DFT results

Ba₂H₃Br (P3̄m1) was studied in DFT-r2SCAN, where its lowest zone-center optical phonon frequency (negative if imaginary) equals 69.77 cm-1, its average high-frequency dielectric constant equals 3.933, its polarization-averaged long-wavelength refractive index equals 1.983 and its linear birefringence (e-ray index minus o-ray index) equals -0.093.
Within DFT-r2SCAN, Sr₂Zn₂Sb₂O (P6₃/mmc) is found to have a volume per atom of 24.2 Å³/atom.
TiTa₂W₃ intermetallic (P3̄m1) was studied in DFT-r2SCAN, where its lattice constant a equals 4.563 angstrom, its lattice parameter c equals 5.504 angstrom, its volumetric mass density equals 16.09 g/cc and its average nearest-neighbor distance equals 2.751 angstrom.
AlP (P42/mnm) (-3% uniaxial strain along [001]) was studied in PET-OMAD-S (machine-learned potential), where its strain energy per atom equals 6.959 meV per atom and its uniaxial normal stress (compression negative) equals -3.383 GPa.
Al₃As₂Sb (Imm2) was studied in N12 (remark: without LO-TO splitting), where its maximum zone-center phonon frequency (no LO-TO splitting) equals 357 cm-1.
Hf₃ZrCN₃ (Pm3̄m) was studied in PET-OMAD-S (machine-learned potential) (remark: without LO-TO splitting), where its maximum zone-center phonon frequency (no LO-TO splitting) equals 573 cm-1.
In₃Ga₅P₂As₆ (R3m) was studied in MACE-MPA-0+D3(BJ) (machine-learned potential) (remark: without LO-TO splitting), where its maximum zone-center phonon frequency (no LO-TO splitting) equals 354 cm-1.
BiSbGeO₅ (Cm) (+2.4% [001] uniaxial strain) was studied in BEEF-vdW, where its volume per atom equals 15.6 Å³/atom.
Within DFT-PBEsol, Nb₂W₃Co₄ intermetallic (P3̄m1) (remark: doubtful: this method may have relaxed the cell to another structure than the given one; without LO-TO splitting) is found to have a maximum zone-center phonon frequency (no LO-TO splitting) of 260 cm-1.
Within PET-MAD-S 1.6+D3(BJ) (machine-learned potential), aluminum monoselenide (R3m) is found to have a Tr(κL)/3 at 300 K of 26.45 W m-1 K-1, a lattice contribution to the thermal conductivity normal to the c axis at 300 K of 38.45 W m-1 K-1, a lattice thermal conductivity κL along c at 300 K of 2.458 W m-1 K-1 and a directionally averaged lattice thermal conductivity at 300 K without isotope scattering of 29.58 W m-1 K-1.
Within DFT-r2SCAN, Zr₂CB (P4mm) is found to have a volumetric mass density of 6.145 g/cc, an average nearest-neighbor distance of 2.345 angstrom, a lattice constant a of 3.401 angstrom, a lattice parameter c of 14.39 angstrom and an avg. NN distance at the B site (6 neighbors) of 2.420 angstrom.
Within AM05, Ti₂AuAg₃ intermetallic (P4mm) is found to have a D(E) averaged from about 0.2 eV below to about 0.2 eV above EF of 0.691 states/eV per atom, a spin polarisation of the electronic states near the Fermi level of 16.93 % and a largest local magnetic moment (spin contribution) of 0.376 μB.